1. K<sub>2</sub>H<sub>2</sub>MnOF<sub>5</sub> (P2<sub>1</sub>/m, No. 11), substitutional nitrogen impurity at the oxygen site (N<sub>O</sub>), 1 in 4: GGA-PBEsol (remark: not the ground state; doubtful: the moment doesn't fit the electron count, so bands are partly filled on this k-mesh) total magnetic moment per cell 15.88 μB, max. atomic spin moment m<sub>s</sub> 3.235 μB